transition-state theory on PBEsol with r2SCAN+rVV10's prefactor predicts that one adsorbed Cu atom at an A-type step (square microfacet) of Cu(111) with an alternating Cu–Bi step edge (remark: the same calculation in r2SCAN+rVV10 missed its lab check on barriers; the adatom is metastable, as it's lower once it enters or rearranges the surface; the added element's arrangement is assumed) has a per-path rate constant for interlayer hopping down the step at 25 °C of 0.010 s⁻¹, a per-path rate constant for interlayer hopping down the step at 100 °C of 8.4 s⁻¹, a per-path rate constant for interlayer hopping down the step at 250 °C of 18000 s⁻¹ and a per-path rate constant for interlayer hopping down the step at 400 °C of 1.3e+06 s⁻¹.